DFT results

monoclinic zirconia, native O interstitial, charge +1, spin 1/2, about C1 symmetry, nucleus: Zr with 8 O at 2.05 to 2.79 Å, 2.79 Å from the atom with the most spin
functional: PBEsol on HSE06 geometries
remark: this charge is never the stable one; the isotropic part lacks core polarization
axial hyperfine parameter b of ⁹¹Zr (defined by A∥ = a + 2b): -2.79 MHz

monoclinic HZO (Pc, No. 7), oxygen–hafnium divacancy, polar orthorhombic phase, Hf and Zr in alternate (001) planes, charge -3, spin 1/2, on the O site with 2 Hf and 1 Zr at a mean 2.11 Å, about C1 symmetry, nucleus: Zr with 6 O at 2.02 to 2.28 Å, with the most spin
functional: HSE06
remark: hardly checked against measurements for such a metal; the orbital term is left out, and may be large; the isotropic part lacks core polarization
axial hyperfine parameter b of ⁹¹Zr (defined by A∥ = a + 2b): -13.2 MHz

diamond cubic silicon (Fd-3m, No. 227), interstitial Zr atom, charge 0, spin 1, about C3v symmetry, nucleus: Zr with 10 Si at 2.48 to 2.83 Å, part of the defect and with the most spin
functional: r2SCAN on HSE06 geometries
remark: hardly checked against measurements for such a metal; the ground state is unsure; not fully relaxed; the orbital term is left out, and may be large; the isotropic part lacks core polarization; in a test radical the isotropic part was over 25% off the all-electron value
axial hyperfine parameter b of ⁹¹Zr (defined by A∥ = a + 2b): 2.24 MHz

zircon-type ZrSiO4, missing Si atom, charge -1, spin 1/2, about C1 symmetry, nucleus: Zr with 8 O at 1.95 to 2.37 Å, 4.3 Å from the atom with the most spin
functional: HSE06
remark: the state is in doubt; the isotropic part lacks core polarization
axial hyperfine parameter b of ⁹¹Zr (defined by A∥ = a + 2b): -0.55 MHz

α-quartz silica, defect pair of an interstitial H atom and Zr substituting for Si, charge 0, spin 1/2, about C1 symmetry, nucleus: Zr with 4 O at 1.93 to 2.19 Å, part of the defect and with the most spin
functional: PBEsol on HSE06 geometries
remark: hardly checked against measurements for such a metal; this charge is never the stable one; the orbital term is left out, and may be large; the isotropic part lacks core polarization
axial hyperfine parameter b of ⁹¹Zr (defined by A∥ = a + 2b): -13.7 MHz